Crystal	Symmetry	Functional	Remark	Enthalpy of mixing ΔH_mix from the Cmmm end members Ta₅Au and Ta₅Ag [meV/atom]
Ta10AgAu	C2/m	DFT-LDA	doubtful: it includes the strain energy of another functional's geometry	-1.753